tetragonal HfSiO4 (hafnium silicate) in I41/amd, no. 141, point defect Y(Hf), charge 0, spin 1/2, about C1 symmetry, nucleus: O with 1 Si at 1.66 Å and 2 Hf at 2.20 to 2.28 Å, 2.31 Å from the atom with the most spin / hybrid DFT (HSE06) (remark: the defect's images may have set the spin's place) / integrated p spin density inside the atomic PAW sphere: 0.285 electrons
single layer of NbOI2-structured NbOFCl with Cl and F alternating on the bridging sites and the metal atoms paired across Cl, energy-minimized from a polar starting model / r2SCAN+rVV10 (remark: not checked against measurements; another form is lower than the polar one) / unit-cell length along the metal–oxygen chain direction: 3.855 Å / halogen-bridged-axis lattice constant: 6.227 Å / thickness between the outermost atomic planes: 3.90 Å / metal dimerization Δ = d_long − d_short of the M–M distances across the halogen bridges: 0.407 Å / 2D electric polarization in the plane of the sheet: 138 pC/m / effective charge per metal atom averaged over the polar displacement: 9.9 e